Calculated properties

When a Zn atom (bonded to 4 O; 3.41 Å from the defect) at interstitial H (charge -1; as a hydroxyl; nearest metals Ga at 2.2 Å, Zn at 2.3 Å, Ga at 2.7 Å, Ga at 2.7 Å and In at 3.0 Å) in InGaZnO4 (amorphous) is calculated with HSE06 on r2SCAN geometries (remark: such values missed their lab check; a learned potential made the glass; metals trap two of the electrons, and in HSE06 such forms are almost never as stable as charge +1; the sign means little, as η is near 1), the ⁶⁷Zn quadrupolar coupling constant C_Q is -25.5 MHz.